HSE gives Cu substituting for Rh (site 2 of 2) in NbRh (P2/m) (1 in 12) a density of states within about 0.4 eV of the Fermi level of 0.683 states/eV per atom. HSE gives a neutral Si antisite on the Ge site (Si_Ge) in ordered Sn0.5Ge0.25Si0.25 (Ama2) (pure-element reservoirs, 32-atom supercell) (remark: doubtful: it includes the strain energy of another functional's geometry) a formation energy of 0.17 eV. GGA-PBEsol gives the (100) surface of CsRbBr2F2 (I4mm) (4.2 Å film) an ionization potential of 4.95 eV. r²SCAN predicts that Cd2MgS2Se4Zn3 (Cm) has a mean electron effective mass of 0.15 electron masses. GGA-PBEsol gives Hf4N (hafnium nitride) (Cmmm) a density of states within about 0.4 eV of the Fermi level of 0.635 states/eV per atom. r²SCAN predicts that a neutral vacancy on the Y sublattice (V_Y) in BCoNY (P4/nmm) (pure-element reservoirs, 32-atom supercell) has a formation energy of 5.81 eV. HISS predicts that the ClHNiO(010) surface (R3m) (slab thickness = 9.7 Å) (remark: doubtful: the result may have an error that comes from the set-up or the analysis) has a largest spin moment on one atom of 1.737 μB. HSE predicts that H substituting for O (6-fold site) in A-type Y2O3 (P-3m1) (11.1% H) has a calculated widest gap near the Fermi level of 4.786 eV and a calculated gap between filled and empty levels of 0.000 eV. Experiment gives undoped Y2O3 (Ia-3) a band gap of 5.6 eV (approximate value).